According to harmonic transition-state theory on rev-vdW-DF2, SiH3CH3(ads) → SiH2CH3(ads) + H(ads) on C54 TiSi2(111) (Si termination, CH3 precoverage 10.3 nm⁻²) (supercell area of 1.36 nm²) (remark: this method missed its lab check on clean surfaces' barriers; the surface itself rearranges; the layer rearranges into a lower form than its reference; the layer has a lower arrangement that the search missed; the barrier may be too high, as the path starts above the reactants' lowest state; counts from the reactant's rearranged layer; may include a further rebuilding of the surface) has a log10 k_fwd (s⁻¹) at 200 °C of -13.1, a log10 k_fwd (s⁻¹) at 300 °C of -9.0 and a log10 k_fwd (s⁻¹) at 400 °C of -6.0.
According to PBEsol ΔSCF on r²SCAN+rVV10 geometries, a Zr atom (bonded to 4 Cl, and to 5 Cu of the surface) of intact adsorbed ZrCl4 on Cu(100) (clean surface) (coverage = 0.99/nm2) (remark: not checked against measurements; less sure for a transition metal in a compound) has a XPS chemical shift of Zr 3d5/2 vs. Zr bonded to 4 Cl in ZrCl4(g) (adsorbate-free surface work function added) of -3.91 eV.
According to PBEsol on HSE06 geometries, the Hf-vacancy pair (Hf(Al)–V(Al)) in corundum (Al2O3) (charge 0, spin 1, about C1 symmetry, nucleus: O with 4 Al at 1.85 to 2.08 Å, 2.29 Å from the atom with the most spin) has an isotropic hyperfine interaction with the oxygen-17 nucleus of -12.1 MHz, a ¹⁷O dipolar hyperfine coupling T (A∥ = a_iso + 2T) of -12.8 MHz, a ¹⁷O nuclear quadrupole coupling e²Qq/h of 3.35 MHz and a spin density integrated over the atom's Voronoi cell of 0.156 electrons.
At the TASK on r²SCAN geometries level, R3m InGaZnO4 with Sc substituted for 6.25% of the Zn atoms (7.7×10²⁰ cm⁻³) (crystalline, separate Ga and Zn layers, periodic dopants (q = 0), undoped r2SCAN cell, w/o SOC) (remark: not checked against measurements) shows a height of the Fermi level above the conduction band bottom in the undoped crystal with the same free-electron density and a uniform neutralising background of 0.925 eV.